Ca4GaSe3 (space group Cmcm), (101) facet by DFT-r2SCAN → specific surface energy 0.54 J m-2
Cs2Rb2Te3S3 (space group P1), (011) surface by r²SCAN+rVV10 → specific surface energy 0.29 J m-2
ordered Ba0.25Ca0.75Se (space group R-3m), (01-18) facet by r²SCAN+rVV10 → specific surface energy 0.49 J m-2
Fe2Rh (space group I4/mmm), (110) facet by DFT-r2SCAN → specific surface energy 2.41 J m-2